DFT results

formula  symmetry  system  method  remark  result
monoclinic Ga₂O₃  -  P dopant on an O site, 3-coordinate O site, mean O–Ga bond length 1.91 Å, spin-only moments 0 μB (charge +3) and 1 μB (charge +2), charge +3 in a higher-lying local minimum  HSE06  it has rearranged away from the named sites; one charge is never the lowest (negative U); such energies were too low in their lab check  E_abs for electron photoemission to the conduction band from q = +2 (vertical) 3.84 eV
standard-density a-SiO₂ network prepared by the bond-switch technique  -  one HF molecule  r2SCAN on r2SCAN+rVV10 geometries  not checked against measurements; the glass is a bond-switching model  median percolation barrier for permeation through 5 glass cells, each measured from the free gas 0.06 eV; median migration energy E_m of 5 model cells (deepest site to the peak of the lowest-barrier path across the glass) 0.44 eV
rhombohedral YOF  -  Cr dopant on an Y site  HSE06  -  nearest-neighbour Cr–O distance, charge state 0 1.88 Å; off-centre displacement of the Cr atom at charge 0 0.45 Å; nearest-neighbour Cr–O distance, charge state -1 1.97 Å; off-centre displacement of the Cr atom at charge -1 0.75 Å; nearest-neighbour Cr–O distance, charge state -2 1.97 Å; off-centre displacement of the Cr atom at charge -2 0.92 Å
monoclinic HfO₂(001) after fluorination, with 7.6 F atoms/nm² in bridge sites  -  surface O atom (bonded to 2 Hf, and to O of the adsorbate; level with the adsorbate-free surface's top heavy atom) beside adsorbed atomic O, θ = 0.95 nm⁻²  HSE06 ΔSCF on r2SCAN+rVV10 geometries  its lab check passed, but had no case like this; one of several forms of this termination; the surface is metastable, as it has a lower form; less sure, as electrons probably drifted into a level that the hole pulls down  E_B(O 1s) (adsorbate-free surface E_vac = 0, calibrated to one experimental line) 538.36 eV; O 1s BE shift from the substrate signal 1.88 eV
Al  Fm3̄m  N atom adsorption on the (111) surface, unreconstructed (332) vicinal face with 13.1 Å terraces, close-packed B ledges (triangular microfacets) decorated with one nitrogen atom per 8.5 Å, each in an fcc hollow and attached to 2 edge-row and 1 terrace Al  PBEsol  not checked against measurements  ΔE vs. lowest-energy terrace site -0.08 eV
amorphous Al₂O₃/amorphous InGaZn₄O₇ heterostructure  -  O atom (bonded to 3 Zn at 1.88 to 2.00 Å and 1 Sn at 2.24 Å; bonded to the added Sn; 6.1 Å into the amorphous InGaZn4O7 from the other interface) at Sn on Zn's site with added H (charge +1; 6.2 Å into the amorphous InGaZn4O7 from the interface) in a stack  PBEsol ΔSCF on HSE06 geometries  atoms' shifts narrowly missed their lab check; one small model of the interface; includes a wider rearrangement of the stack  O 1s core-electron binding energy shift (ΔCEBE), zeroed at the interior average of the amorphous InGaZn₄O₇ film without the defect 0.64 eV; O 1s ΔBE (initial-state part, ref. mean BE inside a-InGaZn₄O₇ without the defect) 0.73 eV; total minus initial-state O 1s BE shift, both measured from the mean line inside the amorphous InGaZn₄O₇ with the defect absent -0.09 eV
SiClI₃ adsorbed on tetragonal MoSi₂(110) with mixed Mo/Si termination  -  -  detailed balance with unit sticking on RPBE//rev-vdW-DF2  the same calculation in rev-vdW-DF2 missed its lab check on binding energies  log10(k_d/s⁻¹) for desorption at 200 °C 2.8; log10(k_d/s⁻¹) for desorption at 300 °C 5.3; log10(k_d/s⁻¹) for desorption at 400 °C 7.0
TaN  P6̄m2  cleavage fracture on a (101̄0) plane decorated with Mn_Ta substitutional defects, WC-type structure, 2.95 Mn per nm² or 1 per 4 primitive surface cells, neutral cell, cleaved between planes 1.70 Å apart, N-terminated on one side and Ta-terminated on the other  r²SCAN  r2SCAN probably overstates the clean faces' magnetism  tensile stress across the cleavage plane when rigidly opened by 2.2 Å 2.86 GPa